Crystal & Space group & Theory & net spin moment [μ_B/atom] \\
\hline
CaMgFe2O5 & Cmcm & r2SCAN+U & 0.00 \\
PdCuTe₃ & C2/m & r2SCAN+rVV10 & 0.00 \\
BiSn₂In & Pmmn & r2SCAN+rVV10 & 0.00 \\
FeSi₃ & Fmmm & r²SCAN & 0.00 \\